crystal, space group, method, remark, ΔE_f [eV atom⁻¹]
Pt4GeSi3, No. 26, optB88-vdW, doubtful: it includes the strain energy of another functional's geometry, -0.54
BiRuFe2O6, No. 146, WC, doubtful: it includes the strain energy of another functional's geometry, -1.10
SbBa3, No. 225, r2SCAN, -, -0.38
RuFe3Sn4, No. 146, PBE, doubtful: it includes the strain energy of another functional's geometry, 0.34
Al2AsSb, No. 160, WC, -, -0.28
In2Ga2S3Se, No. 6, PBE, -, -0.53
TaW4, No. 69, PBE, doubtful: it includes the strain energy of another functional's geometry, -0.04
PtNi3SiGe3, Pm, MACE-MPA-0 (machine-learned potential), -, -0.38
HfWNi2, No. 47, PBEsol, -, -0.09
EuPbTi2O6, No. 123, MACE-MPA-0 (machine-learned potential), -, -2.88
Sc4Ti3O12, No. 148, SevenNet-l3i5 (machine-learned potential), -, -3.24
TiSi2O6, No. 21, SevenNet-l3i5 (machine-learned potential), -, -2.86